Calculated properties

Task: estimate the r2SCAN meta-GGA result for Au14ZnSn (P4/mmm, No. 123).
Answer: absorption cross section per particle volume (C_abs/V) for a small sphere immersed in water, 400 to 700 nm 27 μm²/μm³ and absorption cross section per particle volume (C_abs/V) for a small sphere immersed in water, 700 to 1350 nm 1.7 μm²/μm³

Q: What does r2SCAN meta-GGA give for PdAs (P63/mmc, No. 194)?
A: The absorption cross section per particle volume (C_abs/V) for a small sphere immersed in water, 400 to 700 nm is 22 μm²/μm³ and the absorption cross section per particle volume (C_abs/V) for a small sphere immersed in water, 700 to 1350 nm is 3.1 μm²/μm³.

Q: What does r2SCAN meta-GGA give for Mg2Sb (P4/nmm, No. 129)?
A: The absorption cross section per particle volume (C_abs/V) for a small sphere immersed in water, 400 to 700 nm is 13 μm²/μm³ and the absorption cross section per particle volume (C_abs/V) for a small sphere immersed in water, 700 to 1350 nm is 10 μm²/μm³.

Task: estimate the r2SCAN meta-GGA result for Mg2Pd3Zn3 (Pmmm, No. 47).
Answer: absorption cross section per particle volume (C_abs/V) for a small sphere immersed in water, 400 to 700 nm 29 μm²/μm³ and absorption cross section per particle volume (C_abs/V) for a small sphere immersed in water, 700 to 1350 nm 2.0 μm²/μm³

Task: estimate the r2SCAN meta-GGA result for YMg2Rh (Cmcm, No. 63).
Answer: absorption cross section per particle volume (C_abs/V) for a small sphere immersed in water, 400 to 700 nm 20 μm²/μm³ and absorption cross section per particle volume (C_abs/V) for a small sphere immersed in water, 700 to 1350 nm 6.2 μm²/μm³

Task: estimate the r2SCAN meta-GGA result for Er2Ni3B6 (Cmmm, No. 65).
Answer: absorption cross section per particle volume (C_abs/V) for a small sphere immersed in water, 400 to 700 nm 19 μm²/μm³ and absorption cross section per particle volume (C_abs/V) for a small sphere immersed in water, 700 to 1350 nm 4.5 μm²/μm³

Task: estimate the r2SCAN+rVV10 result for ordered Tl3Te1.5S0.5 (C2/m, No. 12).
Answer: absorption cross section per particle volume (C_abs/V) for a small sphere immersed in water, 400 to 700 nm 8.9 μm²/μm³ and absorption cross section per particle volume (C_abs/V) for a small sphere immersed in water, 700 to 1350 nm 2.1 μm²/μm³

Q: What does r2SCAN meta-GGA give for MgAgIn (P-6m2, No. 187)?
A: The absorption cross section per particle volume (C_abs/V) for a small sphere immersed in water, 400 to 700 nm is 7.6 μm²/μm³ and the absorption cross section per particle volume (C_abs/V) for a small sphere immersed in water, 700 to 1350 nm is 3.6 μm²/μm³.

Task: estimate the r2SCAN meta-GGA result for ScHfPd4 (C2/m, No. 12).
Answer: absorption cross section per particle volume (C_abs/V) for a small sphere immersed in water, 400 to 700 nm 15 μm²/μm³ and absorption cross section per particle volume (C_abs/V) for a small sphere immersed in water, 700 to 1350 nm 8.9 μm²/μm³

Task: estimate the r2SCAN meta-GGA result for MgGa (Pmma).
Answer: absorption cross section per particle volume (C_abs/V) for a small sphere immersed in water, 400 to 700 nm 9.8 μm²/μm³ and absorption cross section per particle volume (C_abs/V) for a small sphere immersed in water, 700 to 1350 nm 0.92 μm²/μm³

Task: estimate the r2SCAN meta-GGA result for TaPd8Au2 (C2/m, No. 12).
Answer: absorption cross section per particle volume (C_abs/V) for a small sphere immersed in water, 400 to 700 nm 13 μm²/μm³ and absorption cross section per particle volume (C_abs/V) for a small sphere immersed in water, 700 to 1350 nm 3.0 μm²/μm³

Q: What does r2SCAN meta-GGA give for ZrAgAuZn (F-43m, No. 216)?
A: The absorption cross section per particle volume (C_abs/V) for a small sphere immersed in water, 400 to 700 nm is 16 μm²/μm³ and the absorption cross section per particle volume (C_abs/V) for a small sphere immersed in water, 700 to 1350 nm is 5.7 μm²/μm³.